Computed values

clean (110) surface of tungsten in comparison with amorphous TiO2 bearing 4.1 OH per square nanometer, initial uptake of tetrakis(dimethylamido)hafnium after the inhibitor (dimethylamino)trimethylsilane (100 Pa; a layer with a one-molecule gap in each cell wherever it stays), precursor gas at 10 Pa; transition-state theory on r2SCAN+rVV10 (no better than guessing on published processes) (remark: this method missed its lab check on sticking probabilities; first steps on ideal surfaces, not a film's selectivity; one patch of a glass that a learned potential made; the limits are for a further step that takes 1 s or no time; this approach missed its lab check on selectivity; uptake on TiO2 may be too low; uptake on W(110) may be too high); lower limit of log_10[R_uptake(W(110))/R_uptake(TiO2)] at 250 °C 0.0; lower limit of log_10[R_uptake(W(110))/R_uptake(TiO2)] at 350 °C 0.0; upper limit of log10(R_W(110)/R_TiO2) for uptake at 250 °C 1.7; upper limit of log10(R_W(110)/R_TiO2) for uptake at 350 °C 3.0